DFT results

SnPbSi2Ge4 [I-4] by PET-OMAD-S (machine-learned potential) => transverse speed of sound in a polycrystal 2.264 km/s, elastic Debye temperature 256.8 K
AlGaAsSb [Pm, no. 6] by r2SCAN => transverse speed of sound in a polycrystal 2.861 km/s, elastic Debye temperature 319.0 K
PtIr2PdGe2Si2 [Pm, no. 6] by MACE-MPA-0 (machine-learned potential) => transverse speed of sound in a polycrystal 2.389 km/s, elastic Debye temperature 319.9 K
ZrHf5C2N4 [C2/m] by PET-MAD-S 1.6 (machine-learned potential) => transverse speed of sound in a polycrystal 3.554 km/s, elastic Debye temperature 510.0 K
HfZrTi2Mo2N6 [Pm, no. 6] by MACE-MPA-0 (machine-learned potential) => transverse speed of sound in a polycrystal 3.456 km/s, elastic Debye temperature 522.7 K
YLuNb2O8 [P1, no. 1] by MACE-MPA-0 (machine-learned potential) => transverse speed of sound in a polycrystal 3.317 km/s, elastic Debye temperature 478.5 K
Cd2Zn4S3Te2Se [Cm, no. 8] by MACE-MPA-0 (machine-learned potential) => transverse speed of sound in a polycrystal 1.935 km/s, elastic Debye temperature 218.4 K
InAl3As3Sb [Cm, no. 8] by SevenNet-l3i5+D3(BJ) (machine-learned potential) => transverse speed of sound in a polycrystal 2.378 km/s, elastic Debye temperature 268.3 K
CdHg5Zn2S4Se4 [Amm2, no. 38] by Stillinger-Weber (force field) => transverse speed of sound in a polycrystal 1.920 km/s, elastic Debye temperature 218.6 K
BaSr2CdFe2O6 [Cm, no. 8] by SevenNet-l3i5 (machine-learned potential) => transverse speed of sound in a polycrystal 2.733 km/s, elastic Debye temperature 363.2 K
Sn3SiGe2O12 [P2, no. 3] by MACE-MPA-0 (machine-learned potential) => transverse speed of sound in a polycrystal 1.992 km/s, elastic Debye temperature 258.0 K
Zn3CdO4 [P-43m] by SevenNet-0 (machine-learned potential) => transverse speed of sound in a polycrystal 2.344 km/s, elastic Debye temperature 331.1 K